{"formula": "CsYIn2Br3Cl3", "sg": "#1", "xc": "HISS", "aggregate shear-wave velocity VS [km/s]": 0.802, "Debye temperature from elastic constants [K]": 79.04}
{"formula": "KAgN2S6", "sg": "#160", "xc": "r2SCAN", "ρ [g/cm^3]": 2.739, "average nearest-neighbor distance ⟨dNN⟩ [Å]": 1.939, "lattice constant a [Å]": 6.244, "mean interatomic distance between silver and its 16 nearest neighbouring atoms [Å]": 3.529}
{"formula": "Ru4GeSi3", "sg": "#146", "case": "at 2 GPa", "xc": "PBEsol", "remark": "without LO-TO splitting", "highest Γ-point phonon frequency [1/cm]": 440}
{"formula": "ZrWV4", "sg": "#216", "xc": "HSE06", "lowest zone-centre optic mode frequency (negative when imaginary) [1/cm]": 155.6}
{"formula": "rhombohedral tungsten disulfide", "case": "+1.5% [1-100]/[11-20] shear strain", "xc": "DD-PBE0", "calculated band gap Eg [eV]": 1.4, "measured": "unstrained WS2 (3R, R3m): optical gap = 2.07 eV"}
{"formula": "hafnium monosilicide", "sg": "#63", "xc": "PBEsol", "bulk resistivity at room temperature [uOhm cm]": 11}
{"formula": "Ti4RuAlC2", "sg": "#187", "xc": "LDA", "ΔHf [eV per atom]": -0.7}
{"formula": "LiNiP", "sg": "#129", "case": "in the RhNiP lattice", "xc": "PBEsol", "bulk resistivity × MFP, c direction [10⁻¹⁶ Ω m²]": 10.47}
{"formula": "scheelite strontium tungstate", "sg": "#88", "xc": "PET-OMAD-S (machine-learned potential)", "elastic tensor component C44 [GPa]": 29.90, "highest phonon frequency at q = 0 for the cell used in the calculation [1/cm]": 905.5, "Poisson's ratio (Voigt–Reuss–Hill average)": 0.310, "vL (polycrystal) [km/s]": 4.130, "aggregate shear-wave velocity VS [km/s]": 2.166, "Debye temperature from elastic constants [K]": 296.3}
{"formula": "Ca4Mg4SeSTe6", "sg": "#6", "xc": "PBEsol", "V/N [Å³/atom]": 33}
{"formula": "Y2CS", "sg": "#166", "xc": "HISS", "V/N [Å³/atom]": 19}
{"formula": "KAlTe2", "sg": "#140", "xc": "PET-MAD-S 1.6 (machine-learned potential)", "V/N [Å³/atom]": 32}